We ran DFT-r2SCAN on Zr3Si2 (space group P4/mbm) and found that its r.m.s. velocity on the Fermi surface is 3.41 10⁵ m/s. When Pd2Ag2Al (space group I4/mmm) is calculated with DFT-r2SCAN, the r.m.s. velocity on the Fermi surface is 10.88 10⁵ m/s, the plasma frequency ω<sub>p</sub> along a is 6.22 eV, the plasma frequency ω<sub>p</sub> along b is 6.22 eV and the ħω_p,c is 7.58 eV. We ran DFT-r2SCAN on half-Heusler CuMgSb (space group F-43m) and found that its r.m.s. velocity on the Fermi surface is 5.91 10⁵ m/s, its plasma frequency ω<sub>p</sub> along a is 2.22 eV, its plasma frequency ω<sub>p</sub> along b is 2.22 eV and its ħω_p,c is 2.22 eV. When HfZr3C4 (space group Pm-3m) is calculated with DFT-r2SCAN, the r.m.s. velocity on the Fermi surface is 5.90 10⁵ m/s, the plasma frequency ω<sub>p</sub> along a is 2.91 eV, the plasma frequency ω<sub>p</sub> along b is 2.91 eV and the ħω_p,c is 2.91 eV. When MgN<sub>4</sub>W<sub>3</sub> (space group Pm-3m) is calculated with DFT-r2SCAN, the r.m.s. velocity on the Fermi surface is 6.10 10⁵ m/s, the plasma frequency ω<sub>p</sub> along a is 6.51 eV, the plasma frequency ω<sub>p</sub> along b is 6.51 eV and the ħω_p,c is 6.51 eV. We ran DFT-r2SCAN on BaK<sub>3</sub>Nb<sub>4</sub>O<sub>12</sub> (space group Im-3m) and found that its r.m.s. velocity on the Fermi surface is 5.21 10⁵ m/s. When Ga<sub>3</sub>Sr<sub>2</sub> (space group Cmcm) is calculated with DFT-r2SCAN, the r.m.s. velocity on the Fermi surface is 4.09 10⁵ m/s, the plasma frequency ω<sub>p</sub> along a is 2.64 eV, the plasma frequency ω<sub>p</sub> along b is 1.64 eV and the ħω_p,c is 3.65 eV. We ran DFT-r2SCAN on CuScSi (space group P-62m) and found that its r.m.s. velocity on the Fermi surface is 4.06 10⁵ m/s, its plasma frequency ω<sub>p</sub> along a is 1.78 eV, its plasma frequency ω<sub>p</sub> along b is 1.78 eV and its ħω_p,c is 2.74 eV. When BaLi<sub>2</sub>Pt (space group R3m) is calculated with DFT-r2SCAN, the r.m.s. velocity on the Fermi surface is 3.95 10⁵ m/s, the plasma frequency ω<sub>p</sub> along a is 2.07 eV, the plasma frequency ω<sub>p</sub> along b is 2.07 eV and the ħω_p,c is 2.03 eV. When CaNb<sub>2</sub>Tc<sub>3</sub> (space group P4/mmm) is calculated with DFT-r2SCAN, the r.m.s. velocity on the Fermi surface is 4.40 10⁵ m/s, the plasma frequency ω<sub>p</sub> along a is 5.92 eV, the plasma frequency ω<sub>p</sub> along b is 5.92 eV and the ħω_p,c is 3.38 eV. When Ni4Be3Si (space group R-3m) is calculated with DFT-r2SCAN, the r.m.s. velocity on the Fermi surface is 4.85 10⁵ m/s, the plasma frequency ω<sub>p</sub> along a is 6.10 eV, the plasma frequency ω<sub>p</sub> along b is 6.10 eV and the ħω_p,c is 5.36 eV. We ran DFT-r2SCAN on ScSnZr (space group P4/nmm) and found that its r.m.s. velocity on the Fermi surface is 3.58 10⁵ m/s, its plasma frequency ω<sub>p</sub> along a is 3.18 eV, its plasma frequency ω<sub>p</sub> along b is 3.18 eV and its ħω_p,c is 1.43 eV. When ordered Hf<sub>0.5</sub>Zr<sub>1.5</sub>C (space group P-3m1) is calculated with DFT-r2SCAN, the r.m.s. velocity on the Fermi surface is 3.13 10⁵ m/s, the plasma frequency ω<sub>p</sub> along a is 3.10 eV, the plasma frequency ω<sub>p</sub> along b is 3.10 eV and the ħω_p,c is 2.03 eV. We ran DFT-r2SCAN on Li6Cd3Tl (space group P21/m) and found that its r.m.s. velocity on the Fermi surface is 7.70 10⁵ m/s, its plasma frequency ω<sub>p</sub> along a is 4.72 eV, its plasma frequency ω<sub>p</sub> along b is 5.68 eV and its ħω_p,c is 4.49 eV. We ran DFT-r2SCAN on Ni<sub>3</sub>RuSi<sub>4</sub> (space group Pm) and found that its r.m.s. velocity on the Fermi surface is 5.46 10⁵ m/s, its plasma frequency ω<sub>p</sub> along a is 4.72 eV, its plasma frequency ω<sub>p</sub> along b is 3.34 eV and its ħω_p,c is 2.14 eV. We ran DFT-r2SCAN on α-BW and found that its r.m.s. velocity on the Fermi surface is 7.04 10⁵ m/s, its plasma frequency ω<sub>p</sub> along a is 6.31 eV, its plasma frequency ω<sub>p</sub> along b is 6.31 eV and its ħω_p,c is 4.97 eV. When Al<sub>10</sub>Rh<sub>2</sub>Sr (space group Cmcm) is calculated with DFT-r2SCAN, the r.m.s. velocity on the Fermi surface is 5.73 10⁵ m/s, the plasma frequency ω<sub>p</sub> along a is 2.85 eV, the plasma frequency ω<sub>p</sub> along b is 2.61 eV and the ħω_p,c is 2.85 eV. We ran DFT-r2SCAN on N<sub>4</sub>ScZr<sub>3</sub> (space group Pm-3m) and found that its r.m.s. velocity on the Fermi surface is 9.97 10⁵ m/s, its plasma frequency ω<sub>p</sub> along a is 7.64 eV, its plasma frequency ω<sub>p</sub> along b is 7.64 eV and its ħω_p,c is 7.64 eV. When Bi<sub>3</sub>S<sub>2</sub>Te<sub>2</sub> (space group C2/m) is calculated with DFT-r2SCAN, the r.m.s. velocity on the Fermi surface is 5.33 10⁵ m/s, the plasma frequency ω<sub>p</sub> along a is 2.55 eV, the plasma frequency ω<sub>p</sub> along b is 4.00 eV and the ħω_p,c is 1.52 eV. When CsPtTl4 (space group Pmma) is calculated with DFT-r2SCAN, the r.m.s. velocity on the Fermi surface is 4.79 10⁵ m/s, the plasma frequency ω<sub>p</sub> along a is 3.21 eV, the plasma frequency ω<sub>p</sub> along b is 3.36 eV and the ħω_p,c is 1.66 eV. We ran DFT-r2SCAN on AlCu<sub>2</sub>Sc (space group Fm-3m) and found that its r.m.s. velocity on the Fermi surface is 6.42 10⁵ m/s, its plasma frequency ω<sub>p</sub> along a is 5.16 eV, its plasma frequency ω<sub>p</sub> along b is 5.16 eV and its ħω_p,c is 5.16 eV. When Y2Cu2Sn (space group P4/mbm) is calculated with DFT-r2SCAN, the r.m.s. velocity on the Fermi surface is 4.84 10⁵ m/s, the plasma frequency ω<sub>p</sub> along a is 2.80 eV, the plasma frequency ω<sub>p</sub> along b is 2.80 eV and the ħω_p,c is 5.53 eV. When Ni3PtAl4 (space group P4/mmm) is calculated with DFT-r2SCAN, the r.m.s. velocity on the Fermi surface is 7.10 10⁵ m/s, the plasma frequency ω<sub>p</sub> along a is 6.55 eV, the plasma frequency ω<sub>p</sub> along b is 6.55 eV and the ħω_p,c is 6.12 eV. We ran DFT-r2SCAN on Y4SiS3 (space group I4/mmm) and found that its r.m.s. velocity on the Fermi surface is 7.38 10⁵ m/s, its plasma frequency ω<sub>p</sub> along a is 4.72 eV, its plasma frequency ω<sub>p</sub> along b is 4.72 eV and its ħω_p,c is 3.93 eV.